Formula	Case	Method	Remark	Longest aluminum-nitrogen bond length in the adsorbate [angstrom]	Longest carbon-nitrogen bond length in the adsorbate [angstrom]
Al(iPr-amd)I adsorbed on Al/Co-terminated CoAl(110)	iPr-amd: N,N'-diisopropylacetamidinate	rev-vdW-DF2	a bond is so stretched that an adsorbate may be little more than its pieces; some starts fell apart, so it may be short-lived	1.94	1.46
Al(CH3CH(CH2)CH3)(Me-amd) adsorbed on Al/Ir-terminated IrAl(110)	Me-amd: N,N'-dimethylacetamidinate	rev-vdW-DF2	-	2.05	1.47